GdNi2Sn(210) (#225) by r2SCAN → E_vac − EF 3.33 eV
Ruddlesden-Popper Sr2ZrO4 by r2SCAN+rVV10 → volume 15.3 A^3/atom
CrPd5As (#123) by r2SCAN → heat of formation -0.30 eV/atom
Mg16Sn8Ge8AsP31 (P1), (02-3) surface by r2SCAN → E_surf 0.83 J m-2
Ba2Sn(011) (#62) by r2SCAN+rVV10 → E_surf 0.59 J m-2
Na2TiTeO6 (#146) by HSE06 → volume 12.4 A^3/atom
LaNiO3(10-14) (#167) by r2SCAN → H2O adsorption energy using the regularized-restored SCAN (r²SCAN) functional -0.89 eV, NH3 adsorption energy using the regularized-restored SCAN (r²SCAN) functional -1.12 eV, r2SCAN adsorption energy difference (H2O minus NH3) 0.23 eV
Ni3IrSi4 (#11) by r2SCAN → volume 12.6 A^3/atom
TaSbO4 (#60) by r2SCAN+rVV10 → density ρ 7.35 g/cm³, energy relative to competing phases 143 meV/atom, cohesive energy Ec 6.08 eV/atom; vs experiment: TaSbO4 (stibiotantalite, Pna21): density 7.5 g/cm³ (single crystal, specific gravity)
TlHoTe2 (#166) by HSE06 (remark: without spin-orbit coupling) → valence band complexity factor Nv*K* from HSE06 1.0, mh* in the lightest direction (HSE06) 0.14 mₑ, HSE06 hole effective mass along the heaviest direction 0.26 mₑ, smallest HSE06-calculated vertical energy distance from the hole band to the next band near the VB edge 1.03 eV, assured valence-band Fermi surface complexity factor Nv*K* from HSE06 1.0, assured valence-band density of states effective mass at the HSE06 level 0.20 mₑ
Ru5Ir7 (#8) by r2SCAN → B0 363 GPa
Hg3GeO4 (#1) by r2SCAN → density ρ 8.34 g/cm³, energy relative to competing phases 42 meV/atom, cohesive energy Ec 2.94 eV/atom
La23HgAl72 (#187) by PBEsol → volume 21.6 A^3/atom
defect chalcopyrite CdAl2S4, neutral S vacancy (VS), sulfur-rich environment by HSE06 → E_f 3.64 eV
La5AsS4 (#139) by PBEsol → density ρ 5.89 g/cm³, energy relative to competing phases 9 meV/atom, density of states at the Fermi energy 0.47 per eV per atom
Hf5Al2C3 (#166) by PBEsol → B0 155 GPa
Na3InF6 (P21/c) by r2SCAN+rVV10 → B0 50 GPa
ThFe2Co3 (#65) by r2SCAN → density ρ 9.76 g/cm³, energy relative to competing phases 150 meV/atom, cohesive energy Ec 4.96 eV/atom, density of states at the Fermi energy 0.71 per eV per atom
La3BiO6 (#73) by HSE06 → theoretical energy band gap 4.03 eV
KCuO (#139) by an optimally tuned hybrid (PBE-based, with a spin-orbit correction) → theoretical difference between the minimum direct gap and the fundamental gap with the optimally tuned hybrid functional 0.00 eV
Al16C8TeS7 (#82) by a fit to the RPA's screening (on r2SCAN's bands) → range-separation parameter μ 1.28 Å⁻¹
Ce4Sb3 (#220) by r2SCAN → density ρ 6.88 g/cm³, energy relative to competing phases -19 meV/atom, cohesive energy Ec 4.61 eV/atom, density of states at the Fermi energy 0.47 per eV per atom
Mn16AsO31 (Fmm2) by r2SCAN+U → density ρ 5.21 g/cm³, density of states at the Fermi energy 0.07 per eV per atom
Ti3Bi (#63), non-spin-polarized by r2SCAN → density ρ 7.91 g/cm³, cohesive energy Ec 4.23 eV/atom, density of states at the Fermi energy 1.134 per eV per atom